Calculated properties

GdOs2GeSi (space group I4mm) / r2SCAN / real part of the dielectric function at 633 nm 4.7 / Im(ε) at 633 nm 10
Cs2Cu2GeBr6 (space group C2/m) / r2SCAN+rVV10 / calculated direct gap E_g^dir 1.38 eV
KRaPS4 (space group Pnma) / r2SCAN+rVV10 / distance between the nearest phosphorus and sulfur atoms 2.04 Å / distance between the nearest radium and sulfur atoms 3.20 Å / distance between the nearest potassium and sulfur atoms 3.41 Å
CaAgBi2 (space group P4/mmm) / r2SCAN+rVV10 / V/N 26.4 A^3/atom
monazite-type CaSeO4 (space group P21/c) / r2SCAN shifted to the HSE06 gap / b-axis refractive index at 589 nm 1.74 / refractive index at 589 nm at 26° to the c axis 1.75 / index of refraction at 11° to the a-axis for a wavelength of 589 nm 1.81
Co4InGe6 (space group I-42m) / r2SCAN / L* value 75 / CIE a* 0.00 / b* coordinate in CIELAB colour space -1 / C* value in CIELAB color space 1
KYbP2O7 (space group P2_1/c) / r2SCAN / m_e* (DOS) 9.9 mₑ / conduction band effective density of states N_c at 300 K 7.8e+20 cm⁻³ / energy separation to the next conduction band of the same spin 0.00 eV / energy distance to the bottom of the conduction band of opposite spin 4.44 eV / hole effective mass m_p* 14 mₑ / m*_DOS,h 5.8 mₑ
U3VSb5 (space group P6_3/mcm) / r2SCAN / U 6d PDOS at E_F (states/eV/U atom) 0.19 / U 5f PDOS at E_F (states/eV/U atom) 0.98 / V 3d PDOS at E_F (states/eV/V atom) 0.51 / Sb 5s PDOS at E_F (states/eV/Sb atom) 0.014 / Sb 5p PDOS at E_F (states/eV/Sb atom) 0.22